First-principles data

Compound	Space group	Case	Method	Static relative permittivity
Na2SrPbBr6	R3	lattice parameters set to Na2SrPbCl6 values	r²SCAN	7.2
ordered Mg0.8Zn0.2Se	R-3m	-	GGA-PBEsol	25.2